MeOH adsorbed on amorphous SiO2 with 4.1 OH per nm², undissociated, 0.69 molecules/nm² by r2SCAN+rVV10 (remark: this method missed its lab check; one small patch, and a learned potential made the glass; the surface is metastable, as it has a lower form) → adsorption energy (negative if bound) -0.89 eV